Computed values

At the r²SCAN level, YPdAg (I4mm) shows an EFG Vzz (Y) of 0.42 ×10²¹ V/m², a (Vxx − Vyy)/Vzz at the Y site of 0.00, an EFG Vzz (Pd) of -5.36 ×10²¹ V/m², a (Vxx − Vyy)/Vzz at the Pd site of 0.00, a magnitude of CQ(Pd) of 85.5 MHz and a frequency of the uppermost Pd NQR line of 25.6 MHz.
At the r²SCAN level, Co4Y3Ge4 (I-43m) shows an EFG Vzz (Y) of -16.2 ×10²¹ V/m², a (Vxx − Vyy)/Vzz at the Y site of 0.00, an EFG Vzz (Co) of 0.03 ×10²¹ V/m², an EFG Vzz (Ge) of -10.8 ×10²¹ V/m², a (Vxx − Vyy)/Vzz at the Ge site of 0.00 and a magnitude of CQ(Ge) of 51.0 MHz.
At the r2SCAN+rVV10 level, AuAsTe (Ima2) shows an EFG Vzz (As) of 14.1 ×10²¹ V/m², a (Vxx − Vyy)/Vzz at the As site of 0.22, a magnitude of CQ(As) of 106 MHz, a frequency of the uppermost As NQR line of 53.6 MHz, an EFG Vzz (Te) of 28.1 ×10²¹ V/m² and a (Vxx − Vyy)/Vzz at the Te site of 0.20.
According to r2SCAN+rVV10, VFeSe4 (Cm) has an EFG Vzz (Fe) of -8.79 ×10²¹ V/m², a (Vxx − Vyy)/Vzz at the Fe site of 0.16, an EFG Vzz (V) of -4.69 ×10²¹ V/m², a (Vxx − Vyy)/Vzz at the V site of 0.65, a magnitude of CQ(V) of 5.90 MHz and a frequency of the uppermost V NQR line of 1.21 MHz.
According to r2SCAN+U, AmCrTeO6 (P-31c) has an EFG Vzz (Cr) of 0.84 ×10²¹ V/m², a (Vxx − Vyy)/Vzz at the Cr site of 0.20, a magnitude of CQ(Cr) of 3.03 MHz, a frequency of the uppermost Cr NQR line of 1.52 MHz, an EFG Vzz (Te) of 3.23 ×10²¹ V/m² and a (Vxx − Vyy)/Vzz at the Te site of 0.60.
According to r²SCAN, Cr4CaS8 (R-3m) has an EFG Vzz (Ca) of -1.54 ×10²¹ V/m², a (Vxx − Vyy)/Vzz at the Ca site of 0.00, a magnitude of CQ(Ca) of 1.51 MHz and a frequency of the uppermost Ca NQR line of 0.325 MHz.
At the r2SCAN+U level, ULi2Cs3Br9 (P-3m1) shows an EFG Vzz (Li) of 0.117 ×10²¹ V/m², a (Vxx − Vyy)/Vzz at the Li site of 0.00, a magnitude of CQ(Li) of 0.113 MHz and a frequency of the uppermost Li NQR line of 0.057 MHz.
At the r²SCAN level, Al2Au8Cu3 (C2/m) shows an EFG Vzz (Al) of -1.22 ×10²¹ V/m², a (Vxx − Vyy)/Vzz at the Al site of 0.09, a magnitude of CQ(Al) of 4.33 MHz and a frequency of the uppermost Al NQR line of 1.30 MHz.
At the r2SCAN+rVV10 level, Ca3Ag2Br8 (C2/m) shows an EFG Vzz (Ag) of 11.4 ×10²¹ V/m² and a (Vxx − Vyy)/Vzz at the Ag site of 0.01.
At the r2SCAN+rVV10 level, PdBiAgSe3 (P212121) shows an EFG Vzz (Ag) of -5.05 ×10²¹ V/m², a (Vxx − Vyy)/Vzz at the Ag site of 0.69, an EFG Vzz (Bi) of -18.5 ×10²¹ V/m², a (Vxx − Vyy)/Vzz at the Bi site of 0.81, a magnitude of CQ(Bi) of 189 MHz and a frequency of the uppermost Bi NQR line of 29.8 MHz.
According to r²SCAN, CrAl6Sr4O16 (I-4m2) has an EFG Vzz (Sr) of 11.3 ×10²¹ V/m², a (Vxx − Vyy)/Vzz at the Sr site of 0.07, a magnitude of CQ(Sr) of 83.5 MHz, a frequency of the uppermost Sr NQR line of 13.9 MHz, an EFG Vzz (Cr) of -1.23 ×10²¹ V/m² and a (Vxx − Vyy)/Vzz at the Cr site of 0.00.
At the r²SCAN level, Ag4SrAs2 (P42/mnm) shows an EFG Vzz (As) of -16.8 ×10²¹ V/m², a (Vxx − Vyy)/Vzz at the As site of 0.53, a magnitude of CQ(As) of 126 MHz and a frequency of the uppermost As NQR line of 66.1 MHz.
At the r²SCAN level, Sc3Co2Al (P4/mmm) shows an EFG Vzz (Co) of 0.62 ×10²¹ V/m², a (Vxx − Vyy)/Vzz at the Co site of 0.00, a magnitude of CQ(Co) of 6.31 MHz, a frequency of the uppermost Co NQR line of 1.35 MHz, an EFG Vzz (Al) of -0.98 ×10²¹ V/m² and a (Vxx − Vyy)/Vzz at the Al site of 0.00.
According to r2SCAN+U, MnBaF4 (I4/mcm) has an EFG Vzz (Ba) of -0.60 ×10²¹ V/m², a (Vxx − Vyy)/Vzz at the Ba site of 0.00, a magnitude of CQ(Ba) of 3.42 MHz, a frequency of the uppermost Ba NQR line of 1.71 MHz, an EFG Vzz (Mn) of 13.6 ×10²¹ V/m² and a (Vxx − Vyy)/Vzz at the Mn site of 0.17.
At the r²SCAN level, RuCaSb2 (P4/nmm) shows an EFG Vzz (Ca) of -1.48 ×10²¹ V/m², a (Vxx − Vyy)/Vzz at the Ca site of 0.00, a magnitude of CQ(Ca) of 1.46 MHz, a frequency of the uppermost Ca NQR line of 0.314 MHz, an EFG Vzz (Ru) of 3.23 ×10²¹ V/m² and a (Vxx − Vyy)/Vzz at the Ru site of 0.00.
According to r2SCAN+rVV10, HfZnCs2S4 (Fddd) has an EFG Vzz (S) of 6.51 ×10²¹ V/m², a (Vxx − Vyy)/Vzz at the S site of 0.22, a magnitude of CQ(S) of 10.9 MHz and a frequency of the uppermost S NQR line of 5.51 MHz.
According to r²SCAN, Bi2CuSc (P4/nmm) has an EFG Vzz (Sc) of -0.94 ×10²¹ V/m², a (Vxx − Vyy)/Vzz at the Sc site of 0.00, a magnitude of CQ(Sc) of 5.00 MHz and a frequency of the uppermost Sc NQR line of 1.07 MHz.
According to r²SCAN, In3Mn2Zr3 (P-62m) has an EFG Vzz (Zr) of 6.86 ×10²¹ V/m², a (Vxx − Vyy)/Vzz at the Zr site of 0.33, a magnitude of CQ(Zr) of 29.2 MHz, a frequency of the uppermost Zr NQR line of 8.58 MHz, an EFG Vzz (Mn) of 1.29 ×10²¹ V/m² and a (Vxx − Vyy)/Vzz at the Mn site of 0.00.
According to r²SCAN, Fe2VNb (P4/mmm) has an EFG Vzz (Nb) of 0.31 ×10²¹ V/m², a (Vxx − Vyy)/Vzz at the Nb site of 0.00, a magnitude of CQ(Nb) of 2.38 MHz, a frequency of the uppermost Nb NQR line of 0.396 MHz, an EFG Vzz (V) of -0.06 ×10²¹ V/m² and a (Vxx − Vyy)/Vzz at the V site of 0.00.
According to r²SCAN, Mo3V2 (R-3m) has an EFG Vzz (V) of 0.45 ×10²¹ V/m², a (Vxx − Vyy)/Vzz at the V site of 0.00, a magnitude of CQ(V) of 0.568 MHz and a frequency of the uppermost V NQR line of 0.122 MHz.
At the r2SCAN+rVV10 level, C8H12O2 (P21/c) shows an EFG Vzz (O) of -19.0 ×10²¹ V/m², a (Vxx − Vyy)/Vzz at the O site of 0.74, a magnitude of CQ(O) of 11.8 MHz and a frequency of the uppermost O NQR line of 3.26 MHz.
According to r2SCAN+U, IrCuSrO5 (C2/c) has an EFG Vzz (Sr) of 9.45 ×10²¹ V/m², a (Vxx − Vyy)/Vzz at the Sr site of 0.16, a magnitude of CQ(Sr) of 69.7 MHz, a frequency of the uppermost Sr NQR line of 11.6 MHz, an EFG Vzz (Cu) of -16.4 ×10²¹ V/m² and a (Vxx − Vyy)/Vzz at the Cu site of 0.04.
At the r2SCAN+rVV10 level, SnAcLiSe3 (P21/m) shows an EFG Vzz (Li) of 0.045 ×10²¹ V/m², a (Vxx − Vyy)/Vzz at the Li site of 0.28, a magnitude of CQ(Li) of 0.043 MHz, a frequency of the uppermost Li NQR line of 0.022 MHz, an EFG Vzz (Ac) of 15.4 ×10²¹ V/m² and a (Vxx − Vyy)/Vzz at the Ac site of 0.22.
According to r²SCAN, GeSi2P4 (P-42m) has an EFG Vzz (P) of -5.95 ×10²¹ V/m² and a (Vxx − Vyy)/Vzz at the P site of 0.33.
According to r2SCAN+rVV10, Fe2KRbSe4 (C2) has an EFG Vzz (Rb) of 1.75 ×10²¹ V/m², a (Vxx − Vyy)/Vzz at the Rb site of 0.14, a magnitude of CQ(Rb) of 5.64 MHz, a frequency of the uppermost Rb NQR line of 2.83 MHz, an EFG Vzz (K) of 0.59 ×10²¹ V/m² and a (Vxx − Vyy)/Vzz at the K site of 0.43.
At the r²SCAN level, Bi2RhSc6 (P-62m) shows an EFG Vzz (Rh) of 10.1 ×10²¹ V/m², a (Vxx − Vyy)/Vzz at the Rh site of 0.00, an EFG Vzz (Bi) of -1.63 ×10²¹ V/m², a (Vxx − Vyy)/Vzz at the Bi site of 0.00, a magnitude of CQ(Bi) of 16.6 MHz and a frequency of the uppermost Bi NQR line of 2.77 MHz.
According to r²SCAN, CuAl (Pmma) has an EFG Vzz (Cu) of -0.53 ×10²¹ V/m², a (Vxx − Vyy)/Vzz at the Cu site of 0.57, a magnitude of CQ(Cu) of 2.83 MHz, a frequency of the uppermost Cu NQR line of 1.49 MHz, an EFG Vzz (Al) of -0.42 ×10²¹ V/m² and a (Vxx − Vyy)/Vzz at the Al site of 0.71.
At the r²SCAN level, scheelite-type VLuO4 (I41/a) shows an EFG Vzz (Lu) of -6.83 ×10²¹ V/m², a (Vxx − Vyy)/Vzz at the Lu site of 0.00, a magnitude of CQ(Lu) of 577 MHz, a frequency of the uppermost Lu NQR line of 124 MHz, an EFG Vzz (V) of 5.56 ×10²¹ V/m² and a (Vxx − Vyy)/Vzz at the V site of 0.00.
According to r²SCAN, Zn2Cu8Mg (Immm) has an EFG Vzz (Mg) of 0.88 ×10²¹ V/m², a (Vxx − Vyy)/Vzz at the Mg site of 0.24, a magnitude of CQ(Mg) of 4.22 MHz, a frequency of the uppermost Mg NQR line of 1.25 MHz, an EFG Vzz (Zn) of -4.11 ×10²¹ V/m² and a (Vxx − Vyy)/Vzz at the Zn site of 0.43.
At the r2SCAN+rVV10 level, C6H4BO2Br (C2/c) shows an EFG Vzz (B) of 1.98 ×10²¹ V/m², a (Vxx − Vyy)/Vzz at the B site of 0.22, a magnitude of CQ(B) of 1.94 MHz, a frequency of the uppermost B NQR line of 0.979 MHz, an EFG Vzz (O) of 12.9 ×10²¹ V/m² and a (Vxx − Vyy)/Vzz at the O site of 0.02.
At the r2SCAN+rVV10 level, ZrCu2Te3 (P21/m) shows an EFG Vzz (Zr) of -1.46 ×10²¹ V/m², a (Vxx − Vyy)/Vzz at the Zr site of 0.82, a magnitude of CQ(Zr) of 6.22 MHz and a frequency of the uppermost Zr NQR line of 1.69 MHz.
At the r2SCAN+rVV10 level, C20H12Cl4N2 (P21/c) shows an EFG Vzz (N) of -9.76 ×10²¹ V/m², a (Vxx − Vyy)/Vzz at the N site of 0.29, a magnitude of CQ(N) of 4.82 MHz and a frequency of the uppermost N NQR line of 3.96 MHz.